Simulation summary

Compound; Space group; Case; Method; ¹³C hyperfine A-tensor eigenvalue closest to zero [MHz]; Intermediate-magnitude principal value of the ¹³C hyperfine tensor [MHz]; Largest-magnitude principal component of the carbon-13 HFC tensor [MHz]; Core-polarization contribution to the ¹³C isotropic hyperfine coupling constant [MHz]
3C-SiC; F-43m; vacancy of C next to a vacancy of Si, 3C polytype, charge 0, spin 1, about C3v symmetry, nucleus: C with 3 Si at 1.83 Å, with the most spin, mean of 3 alike; hybrid DFT (HSE06); 47.3; 47.9; 117; -26.0